DFT results

With PBEsol, fully quasi-harmonic, we obtain for BaPbAu4S4 [C2] an average linear CTE at room temperature from full quasi-harmonic PBEsol calculations of 15.2 ppm/K.